{"formula": "amorphous In-Ga-O with In:Ga = 1:1", "case": "H atom (of a hydroxyl; nearest O at 1.002 and 1.57 Å; its O has Ga at 1.90 Å (which has 4 O), Ga at 1.90 Å (4 O)) at an O vacancy holding two H (charge +2; as one H on metal and a hydroxyl; the missing O was bonded to 1 In and 2 Ga; nearest metals In at 2.0 Å, Ga at 2.2 Å, Ga at 2.2 Å, Ga at 3.2 Å and In at 3.3 Å)", "xc": "HSE06 on r²SCAN geometries", "remark": "such values missed their lab check, which had only other elements; a learned potential made the glass; the structure isn't a minimum in HSE06", "quadrupole coupling C_Q of ²H [MHz]": 0.191, "field-gradient asymmetry η": 0.07}
{"formula": "a-InGaZnO (In:Ga:Zn = 2:1:3)", "case": "H atom (of a hydroxyl; nearest O at 0.972 and 2.32 Å; its O has Zn at 2.01 Å (which has 4 O), Zn at 2.12 Å (4 O), In at 2.34 Å (5 O)) at interstitial H (charge -1; as a hydroxyl; nearest metals Zn at 2.4 Å, Zn at 2.6 Å, In at 2.7 Å, In at 2.7 Å and Zn at 2.8 Å)", "xc": "HSE06 on r²SCAN geometries", "remark": "such values missed their lab check, which had only other elements; a learned potential made the glass; it may ionize in a larger cell; metals trap two of the electrons, and in HSE06 such forms are almost never as stable as charge +1; includes a lasting rearrangement of the glass", "quadrupole coupling C_Q of ²H [MHz]": 0.285, "field-gradient asymmetry η": 0.04}
{"formula": "amorphous In-Zn-O with In:Zn = 1:3", "case": "H atom (neighbours Zn at 1.61 Å (which has 3 O), Zn at 1.66 Å (3 O); nearest O at 2.66 and 2.69 Å) at an O vacancy holding one H (charge +1; as H on metal; the missing O was bonded to 1 In and 3 Zn; nearest metals Zn at 1.7 Å, In at 2.1 Å, Zn at 2.2 Å, Zn at 2.5 Å and Zn at 3.1 Å)", "xc": "r²SCAN", "remark": "such values missed their lab check, which had only other elements; a learned potential made the glass", "quadrupole coupling C_Q of ²H [MHz]": 0.090, "field-gradient asymmetry η": 0.09}
{"formula": "amorphous InGaZnO4 (a-InGaZnO4)", "case": "H atom (of a hydroxyl; nearest O at 0.973 and 2.13 Å; its O has In at 2.24 Å (which has 5 O), In at 2.28 Å (6 O), In at 2.40 Å (5 O)) at interstitial H (charge -1; as a hydroxyl; nearest metals Zn at 2.4 Å, Zn at 2.6 Å, In at 2.8 Å, In at 2.8 Å and In at 2.9 Å)", "xc": "LAK on r²SCAN geometries", "remark": "such values missed their lab check, which had only other elements; a learned potential made the glass; it may ionize in a larger cell; metals trap two of the electrons, and in HSE06 such forms are almost never as stable as charge +1", "quadrupole coupling C_Q of ²H [MHz]": 0.275, "field-gradient asymmetry η": 0.04}
{"formula": "amorphous In-Zn-O with In:Zn = 1:1", "case": "H atom (neighbours Zn at 1.78 Å (which has 4 O), In at 1.93 Å (5 O), Zn at 2.01 Å (4 O); nearest O at 2.31 and 2.56 Å) at interstitial H (charge -1; as H on metal; nearest metals Zn at 1.8 Å, In at 1.9 Å, Zn at 2.0 Å, Zn at 3.0 Å and In at 3.1 Å)", "xc": "LAK on r²SCAN geometries", "remark": "such values missed their lab check, which had only other elements; a learned potential made the glass; it may ionize in a larger cell; usually not the lowest form at this charge", "quadrupole coupling C_Q of ²H [MHz]": 0.053, "field-gradient asymmetry η": 0.31}
{"formula": "a-InGaZnO (In:Ga:Zn = 1:2:1)", "case": "H atom (of a hydroxyl; nearest O at 0.969 and 2.30 Å; its O has Ga at 2.05 Å (which has 5 O), In at 2.15 Å (3 O)) at interstitial H (charge -1; as a hydroxyl; nearest metals Ga at 2.4 Å, In at 2.5 Å, Ga at 3.0 Å, In at 3.3 Å and Ga at 3.3 Å)", "xc": "LAK on r²SCAN geometries", "remark": "such values missed their lab check, which had only other elements; a learned potential made the glass; metals trap two of the electrons, and in HSE06 such forms are almost never as stable as charge +1; includes a lasting rearrangement of the glass", "quadrupole coupling C_Q of ²H [MHz]": 0.292, "field-gradient asymmetry η": 0.06}
{"formula": "a-InGaZnO (In:Ga:Zn = 3:1:2)", "case": "H atom (neighbours In at 1.85 Å (which has 4 O), In at 2.04 Å (5 O); nearest O at 2.71 and 2.75 Å) at an O vacancy holding two H (charge 0; as two H on metals; the missing O was bonded to 2 In, 1 Ga and 1 Zn; nearest metals In at 2.1 Å, In at 2.1 Å, Ga at 2.3 Å, Zn at 2.8 Å and Ga at 3.3 Å)", "xc": "HSE06 on r²SCAN geometries", "remark": "such values missed their lab check, which had only other elements; a learned potential made the glass; includes a lasting rearrangement of the glass", "quadrupole coupling C_Q of ²H [MHz]": 0.059, "field-gradient asymmetry η": 0.19}
{"formula": "amorphous In-Zn-O with In:Zn = 1:5", "case": "H atom (of a hydroxyl; nearest O at 0.972 and 2.23 Å; its O has Zn at 1.98 Å (which has 3 O), Zn at 2.06 Å (5 O), In at 2.27 Å (7 O)) at interstitial H (charge -1; as a hydroxyl; nearest metals Zn at 2.4 Å, Zn at 2.5 Å, Zn at 2.5 Å, Zn at 2.5 Å and Zn at 2.6 Å)", "xc": "LAK on r²SCAN geometries", "remark": "such values missed their lab check, which had only other elements; a learned potential made the glass; it may ionize in a larger cell; metals trap two of the electrons, and in HSE06 such forms are almost never as stable as charge +1", "quadrupole coupling C_Q of ²H [MHz]": 0.279, "field-gradient asymmetry η": 0.02}